{"compound": "originally bare wurtzite ZnO(10-10) on which O has been replaced by 2 Cl at 0.7 per nm²", "system": "recoil ejection of ZnCl from the surface, ZnCl (bridging ligands included) given a 7.225 eV kick normal to and out of the surface, 2 Zn-O, 1 Zn-Cl and 1 Cl-Zn bonds to the surface, Zn lying 1.71 Å below the top atom, 1.34 nm² lateral cell, 0 K, one MD run, desorbing fragment = kicked atoms with retained ligands, minus any that broke loose", "method": "r2SCAN molecular dynamics", "remark": "may be off, as the trajectory didn't conserve energy well", "kinetic energy of the departing fragment along the normal (at 15.16 fs) [eV]": 6.18, "kinetic energy of the departing fragment along the normal (at 31.61 fs) [eV]": 4.52, "kinetic energy of the departing fragment along the normal (at 49.61 fs) [eV]": 3.09, "kinetic energy of the departing fragment along the normal (at 70.61 fs) [eV]": 1.89, "kinetic energy of the departing fragment along the normal (at 103.6 fs) [eV]": 0.74, "kinetic energy of the departing fragment along the normal (at 157.6 fs) [eV]": 0.65}